formula  system  functional  remark  result
amorphous oxide with a metal composition of In:Ga:Zn = 4:2:3  O atom (bonded to 2 In and 1 Ga at 1.83 to 2.14 Å), quenched, defect-free, sample ID 5  r2SCAN  such values missed their lab check; a learned potential made the glass  C_Q (e²qQ/h) of ¹⁷O 3.78 MHz; asymmetry parameter η of the electric field gradient tensor 0.29
amorphous InGaZnO4 of low density (5.24 g/cm³)  O atom (bonded to 3 In and 1 Zn at 2.10 to 2.33 Å), defect-free, quenched sample 3  HSE06 on r2SCAN geometries  such values missed their lab check; a learned potential made the glass  C_Q (e²qQ/h) of ¹⁷O 4.24 MHz
a-In2O3  O atom (bonded to 4 In; 3.06 Å from the defect) (the lower in coupling of 2 such) at an O vacancy holding two H (charge 0; as two H on metals; the missing O was bonded to 4 In; nearest metals In at 2.1 Å, In at 2.4 Å, In at 2.7 Å, In at 2.8 Å and In at 3.5 Å)  r2SCAN  such values missed their lab check; a learned potential made the glass; includes a lasting rearrangement of the glass; the sign means little, as η is near 1  C_Q (e²qQ/h) of ¹⁷O 1.46 MHz; asymmetry parameter η of the electric field gradient tensor 0.96
amorphous In-Ga oxide (In:Ga = 3:1)  O atom (bonded to 3 In and 1 Ga; 2.79 Å from the defect) at interstitial H (charge -1; as H on metal; nearest metals In at 1.8 Å, In at 2.2 Å, In at 2.5 Å, In at 3.0 Å and In at 3.1 Å)  LAK on r2SCAN geometries  such values missed their lab check; a learned potential made the glass; usually not the lowest form at this charge  C_Q (e²qQ/h) of ¹⁷O 2.56 MHz
amorphous ternary oxide containing gallium and zinc in a mole ratio of 1 to 2  O atom (bonded to 1 Ga and 2 Zn; 3.09 Å from the defect) at interstitial H (charge -1; as H on metal; nearest metals Zn at 1.6 Å, Zn at 1.6 Å, Zn at 2.6 Å, Zn at 2.8 Å and Zn at 3.5 Å)  LAK on r2SCAN geometries  such values missed their lab check; a learned potential made the glass; usually not the lowest form at this charge; includes a lasting rearrangement of the glass  C_Q (e²qQ/h) of ¹⁷O 4.38 MHz
amorphous In-Ga-Zn oxide (In:Ga:Zn = 10:1:1)  O atom (bonded to 2 Ga and 1 Zn; 3.27 Å from the defect) at an O vacancy holding one H (charge +1; as H on metal; the missing O was bonded to 2 In, 1 Ga and 1 Zn; nearest metals In at 2.1 Å, Zn at 2.2 Å, In at 2.2 Å, Ga at 2.4 Å and In at 3.6 Å)  LAK on r2SCAN geometries  such values missed their lab check; a learned potential made the glass  C_Q (e²qQ/h) of ¹⁷O 4.07 MHz
amorphous ternary oxide containing indium and gallium in a mole ratio of 1 to 1  O atom (bonded to 4 In; 2.76 Å from the defect) at an O vacancy (charge +2; the missing O was bonded to 3 In; nearest metals In at 1.9 Å, In at 2.3 Å, In at 2.4 Å, In at 3.1 Å and Ga at 3.2 Å)  HSE06 on r2SCAN geometries  such values missed their lab check; a learned potential made the glass  C_Q (e²qQ/h) of ¹⁷O 1.82 MHz
amorphous In-Ga-Zn oxide (In:Ga:Zn = 2:1:2)  O atom (bonded to 2 Ga and 1 Zn; 3.07 Å from the defect) at an O vacancy holding two H (charge +2; as one H on metal and a hydroxyl; the missing O was bonded to 1 In, 1 Ga and 2 Zn; nearest metals Zn at 1.8 Å, Zn at 2.0 Å, Ga at 2.2 Å, In at 2.9 Å and Zn at 3.3 Å)  HSE06 on r2SCAN geometries  such values missed their lab check; a learned potential made the glass  C_Q (e²qQ/h) of ¹⁷O 5.55 MHz
amorphous ternary oxide containing gallium and zinc in a mole ratio of 5 to 1  O atom (bonded to 4 Ga; 3.58 Å from the defect) at an O vacancy holding one H (charge -1; as H on metal; the missing O was bonded to 2 Ga and 1 Zn; nearest metals Ga at 1.2 Å, Ga at 1.8 Å, Zn at 2.5 Å, Ga at 3.3 Å and Ga at 3.3 Å)  HSE06 on r2SCAN geometries  such values missed their lab check; a learned potential made the glass; metals trap two of the electrons, and in HSE06 such forms are almost never as stable as charge +1; the sign means little, as η is near 1  C_Q (e²qQ/h) of ¹⁷O 1.35 MHz
amorphous oxide with a metal composition of In:Ga:Zn = 1:1:4  O atom (bonded to 1 In, 1 Ga and 2 Zn; 2.94 Å from the defect) at interstitial H (charge -1; as H on metal; nearest metals In at 1.8 Å, Ga at 2.4 Å, Zn at 2.6 Å, Zn at 2.7 Å and Ga at 3.3 Å)  HSE06 on r2SCAN geometries  such values missed their lab check; a learned potential made the glass; usually not the lowest form at this charge; the sign means little, as η is near 1  C_Q (e²qQ/h) of ¹⁷O 2.93 MHz
amorphous In-Ga-Zn oxide (In:Ga:Zn = 2:1:1)  O atom (bonded to 1 In, 1 Ga and 2 Zn; 3.05 Å from the defect) at an O vacancy holding one H (charge +1; as H on metal; the missing O was bonded to 2 In and 2 Zn; nearest metals Zn at 2.0 Å, In at 2.2 Å, In at 2.2 Å, Zn at 2.5 Å and Zn at 3.5 Å)  LAK on r2SCAN geometries  such values missed their lab check; a learned potential made the glass  C_Q (e²qQ/h) of ¹⁷O -1.01 MHz
amorphous ternary oxide containing indium and zinc in a mole ratio of 1 to 1  O atom (bonded to 2 In and 1 Zn; 3.30 Å from the defect) at interstitial H (charge -1; as H on metal; nearest metals Zn at 1.7 Å, In at 1.9 Å, Zn at 2.5 Å, Zn at 3.2 Å and In at 3.3 Å)  HSE06 on r2SCAN geometries  such values missed their lab check; a learned potential made the glass; usually not the lowest form at this charge  C_Q (e²qQ/h) of ¹⁷O 5.81 MHz
amorphous oxide with a metal composition of In:Ga:Zn = 1:3:2  O atom (bonded to 2 In and 1 Ga; 3.81 Å from the defect) at an O vacancy holding one H (charge +1; as H on metal; the missing O was bonded to 1 In and 2 Ga; nearest metals Ga at 1.9 Å, Ga at 1.9 Å, In at 2.7 Å, Zn at 3.4 Å and In at 3.5 Å)  LAK on r2SCAN geometries  such values missed their lab check; a learned potential made the glass  C_Q (e²qQ/h) of ¹⁷O 5.49 MHz
amorphous oxide with a metal composition of In:Ga:Zn = 1:1:2  O atom (bonded to 1 In, 1 Ga and 1 Zn; 3.82 Å from the defect) at interstitial H (charge +1; as a hydroxyl; nearest metals In at 2.5 Å, Zn at 2.5 Å, In at 2.7 Å, In at 2.7 Å and Zn at 2.7 Å)  r2SCAN  such values missed their lab check; a learned potential made the glass  C_Q (e²qQ/h) of ¹⁷O 5.29 MHz; asymmetry parameter η of the electric field gradient tensor 0.24
amorphous ternary oxide containing indium and gallium in a mole ratio of 1 to 2  O atom (bonded to 3 Ga; 2.59 Å from the defect) at interstitial H (charge -1; as H on metal; nearest metals In at 1.8 Å, Ga at 2.1 Å, Ga at 3.1 Å, Ga at 3.4 Å and Ga at 3.7 Å)  LAK on r2SCAN geometries  such values missed their lab check; a learned potential made the glass; usually not the lowest form at this charge  C_Q (e²qQ/h) of ¹⁷O 4.92 MHz
amorphous oxide with a metal composition of In:Ga:Zn = 2:1:3  O atom (bonded to 3 In and 1 Ga; 3.55 Å from the defect) at an O vacancy holding two H (charge +2; as one H on metal and a hydroxyl; the missing O was bonded to 1 In and 2 Zn; nearest metals Zn at 1.9 Å, In at 2.2 Å, Zn at 2.4 Å, In at 3.1 Å and Zn at 3.6 Å)  HSE06 on r2SCAN geometries  such values missed their lab check; a learned potential made the glass  C_Q (e²qQ/h) of ¹⁷O -3.45 MHz
amorphous oxide with a metal composition of In:Ga:Zn = 1:2:1  O atom (bonded to 1 In and 2 Ga at 1.81 to 2.38 Å), quenched, defect-free, sample ID 3  r2SCAN with semicore states  such values missed their lab check; a learned potential made the glass  C_Q (e²qQ/h) of ¹⁷O 5.79 MHz
amorphous ternary oxide containing gallium and zinc in a mole ratio of 1 to 5  O atom (bonded to 1 Ga and 3 Zn at 1.86 to 2.08 Å), quenched, defect-free, sample ID 1  r2SCAN with semicore states  such values missed their lab check; a learned potential made the glass  C_Q (e²qQ/h) of ¹⁷O -2.04 MHz
amorphous oxide with a metal composition of In:Ga:Zn = 3:1:2  O atom (bonded to 2 In and 2 Zn; to 3 In and 1 Zn without the defect; 3.67 Å from the defect) at interstitial H (charge +1; as a hydroxyl; nearest metals Zn at 2.4 Å, In at 2.5 Å, Ga at 2.6 Å, Ga at 2.9 Å and In at 2.9 Å)  r2SCAN  such values missed their lab check; a learned potential made the glass; includes a lasting rearrangement of the glass  C_Q (e²qQ/h) of ¹⁷O -2.45 MHz; asymmetry parameter η of the electric field gradient tensor 0.89
amorphous ternary oxide containing indium and zinc in a mole ratio of 1 to 3  O atom (bonded to 4 Zn; 3.09 Å from the defect) at an O vacancy (charge +2; the missing O was bonded to 1 In and 3 Zn; nearest metals Zn at 1.9 Å, In at 2.6 Å, Zn at 2.7 Å, Zn at 2.7 Å and Zn at 3.1 Å)  HSE06 on r2SCAN geometries  such values missed their lab check; a learned potential made the glass  C_Q (e²qQ/h) of ¹⁷O 1.55 MHz
amorphous oxide with a metal composition of In:Ga:Zn = 2:2:1  O atom (bonded to 2 In and 1 Ga; 3.76 Å from the defect) at interstitial H (charge -1; as H on metal; nearest metals Ga at 1.8 Å, Zn at 1.9 Å, In at 2.0 Å, Ga at 3.3 Å and Zn at 3.7 Å)  LAK on r2SCAN geometries  such values missed their lab check; a learned potential made the glass; usually not the lowest form at this charge  C_Q (e²qQ/h) of ¹⁷O 4.69 MHz
amorphous ternary oxide containing indium and zinc in a mole ratio of 1 to 2  O atom (bonded to 1 In and 3 Zn; 2.83 Å from the defect) at an O vacancy (charge +2; the missing O was bonded to 2 In and 2 Zn; nearest metals In at 2.2 Å, Zn at 2.3 Å, Zn at 2.4 Å, In at 2.6 Å and Zn at 3.4 Å)  LAK on r2SCAN geometries  such values missed their lab check; a learned potential made the glass; includes a lasting rearrangement of the glass  C_Q (e²qQ/h) of ¹⁷O 1.93 MHz
amorphous oxide with a metal composition of In:Ga:Zn = 1:3:6  O atom (bonded to 3 Ga; 2.87 Å from the defect) at an O vacancy holding one H (charge -1; as H on metal; the missing O was bonded to 2 Ga and 2 Zn; nearest metals Ga at 1.8 Å, Ga at 2.2 Å, Zn at 2.4 Å, Zn at 2.6 Å and Zn at 2.9 Å)  LAK on r2SCAN geometries  such values missed their lab check; a learned potential made the glass; metals trap two of the electrons, and in HSE06 such forms are almost never as stable as charge +1  C_Q (e²qQ/h) of ¹⁷O 5.66 MHz
a-Ga2O3  O atom (bonded to 3 Ga; 3.90 Å from the defect) at interstitial H (charge -1; as a hydroxyl; nearest metals Ga at 2.5 Å, Ga at 2.6 Å, Ga at 2.6 Å, Ga at 2.7 Å and Ga at 3.0 Å)  LAK on r2SCAN geometries  such values missed their lab check; a learned potential made the glass; metals trap two of the electrons, and in HSE06 such forms are almost never as stable as charge +1  C_Q (e²qQ/h) of ¹⁷O 3.54 MHz